Computed values

r2SCAN run on zinc-blende GaAs, substitutional silicon impurity at the gallium site paired with a missing arsenic atom (remark: Si_Ga–v_As(-1) can rearrange into a lower defect; Si_Ga–v_As(-2) can rearrange into a lower defect; Si_Ga–v_As can rearrange into a lower defect; at or just beyond a band edge in HSE06) finished: transition level above valence band (-1/-2) = 1.19 eV
HSE06 run on alpha-W₂La₂O₉, tungsten self-interstitial finished: transition level above valence band (+6/+5) = 1.94 eV, transition level below conduction band (+6/+5) = 2.55 eV, transition level above valence band (+3/+2) = 3.02 eV, transition level below conduction band (+3/+2) = 1.47 eV, transition level above valence band (+2/+1) = 3.64 eV, transition level below conduction band (+2/+1) = 0.85 eV
r²SCAN with HSE06 band edges run on HgAg₂GeS₄ (space group No. 7), mercury antisite on the germanium site finished: transition level above valence band (0/-2) = 0.92 eV, transition level below conduction band (0/-2) = 0.62 eV
r²SCAN+rVV10 with HSE06 band edges run on AlGa₄Sb₅ (space group No. 160), antimony antisite on the aluminum site (remark: further charges may be stable) finished: transition level above valence band (+2/+1) = 0.21 eV, transition level below conduction band (+2/+1) = 0.75 eV, transition level above valence band (+1/0) = 0.80 eV, transition level below conduction band (+1/0) = 0.17 eV
DD-RSH-CAM run on kesterite SnBeCu₂Se₄, substitutional aluminum impurity at the beryllium site finished: transition level above valence band (+1/0) = 1.52 eV, transition level below conduction band (+1/0) = 0.01 eV
r²SCAN+rVV10 with HSE06 band edges run on MoSeS (space group No. 164), substitutional thulium impurity at the molybdenum site (remark: further charges may be stable; 4f levels left out) finished: transition level above valence band (0/-1) = 0.27 eV, transition level below conduction band (0/-1) = 1.02 eV
r2SCAN run on monoclinic ZrO₂ (space group No. 14), substitutional chlorine impurity at the oxygen site paired with a substitutional germanium impurity at the zirconium site finished: transition level above valence band (+1/-1) = 3.09 eV
HSE06 run on Dy3AgGeS7 (space group P63), Sb on Ge's site (remark: 4f levels left out) finished: transition level above valence band (+1/0) = 1.77 eV, transition level below conduction band (+1/0) = 1.16 eV, transition level above valence band (0/-1) = 1.81 eV, transition level below conduction band (0/-1) = 1.12 eV